DFT results

According to r2SCAN, YNi2Ga [R-3m, no. 166] has a resistivity times mean free path, ρλ (in the basal plane) of 7.551 10⁻¹⁶ Ω m² and a resistivity times mean free path, ρλ (along c) of 14.19 10⁻¹⁶ Ω m².
At the r2SCAN level, BaSrZnGa [R3m, no. 160] shows a resistivity times mean free path, ρλ (in the basal plane) of 18.41 10⁻¹⁶ Ω m² and a resistivity times mean free path, ρλ (along c) of 64.10 10⁻¹⁶ Ω m².
At the PBEsol level, Zr2WTa3 [R-3m, no. 166] shows a resistivity times mean free path, ρλ (in the basal plane) of 8.348 10⁻¹⁶ Ω m², a resistivity times mean free path, ρλ (along c) of 8.336 10⁻¹⁶ Ω m², a Poisson's ratio (Hill average) of 0.377, a longitudinal speed of sound in a polycrystal of 4.285 km/s, a transverse speed of sound in a polycrystal of 1.907 km/s and an elastic Debye temperature of 238.9 K.
According to r2SCAN, BaRhAg2 [R3m, no. 160] has a resistivity times mean free path, ρλ (in the basal plane) of 13.02 10⁻¹⁶ Ω m² and a resistivity times mean free path, ρλ (along c) of 60.07 10⁻¹⁶ Ω m².
According to BEEF-vdW, ZnScS2 [R-3m] has a resistivity times mean free path, ρλ (in the basal plane) of 23.98 10⁻¹⁶ Ω m² and a resistivity times mean free path, ρλ (along c) of 14.61 10⁻¹⁶ Ω m².
At the r2SCAN level, NbRh2Zn [I4/mmm, no. 139] shows a resistivity times mean free path, ρλ (in the basal plane) of 39.09 10⁻¹⁶ Ω m² and a resistivity times mean free path, ρλ (along c) of 5.833 10⁻¹⁶ Ω m².
At the r2SCAN level, WCuPtNi [I-4m2, no. 119] shows a resistivity times mean free path, ρλ (in the basal plane) of 9.234 10⁻¹⁶ Ω m² and a resistivity times mean free path, ρλ (along c) of 29.54 10⁻¹⁶ Ω m².
At the r2SCAN level, EuGe2-type barium silicide shows a resistivity times mean free path, ρλ (in the basal plane) of 26.58 10⁻¹⁶ Ω m² and a resistivity times mean free path, ρλ (along c) of 36.01 10⁻¹⁶ Ω m².
According to SG4, PtAg [P63/mmc] has a resistivity times mean free path, ρλ (in the basal plane) of 7.344 10⁻¹⁶ Ω m² and a resistivity times mean free path, ρλ (along c) of 14.23 10⁻¹⁶ Ω m².
According to PBEsol, Pt2Rh [I4/mmm, no. 139] has a resistivity times mean free path, ρλ (in the basal plane) of 3.296 10⁻¹⁶ Ω m² and a resistivity times mean free path, ρλ (along c) of 3.635 10⁻¹⁶ Ω m².
At the PBEsol level, Sc2P [P4/nmm, no. 129] shows a resistivity times mean free path, ρλ (in the basal plane) of 11.20 10⁻¹⁶ Ω m², a resistivity times mean free path, ρλ (along c) of 76.91 10⁻¹⁶ Ω m², a Poisson's ratio (Hill average) of 0.217, a longitudinal speed of sound in a polycrystal of 7.220 km/s, a transverse speed of sound in a polycrystal of 4.341 km/s and an elastic Debye temperature of 546.3 K.
According to r2SCAN, NbRh2Pd [P4/mmm, no. 123] has a resistivity times mean free path, ρλ (in the basal plane) of 9.436 10⁻¹⁶ Ω m² and a resistivity times mean free path, ρλ (along c) of 11.03 10⁻¹⁶ Ω m².